Computed values

Formula & System & Theory & Remark & Infrared intensity (per cell, field normal to the surface) [km/mol] \\
\hline
SiO2(101) (α-cristobalite, 4.9 single silanols/nm²) & band of the bend of OH bonded to Hf and Si (one mode per cell) at the reacting site after the step In-O-H* + HfCl4 → In-O-HfCl3* + HCl (earlier: InMe3 binds at O-H and loses Me as CH4, then H2O replaces the grafted group's Me with OH, releasing CH4 (twice)), slab model with a cell area of 1.6 nm² & r2SCAN+rVV10 & not checked against measurements; the product may have lower forms & 160 \\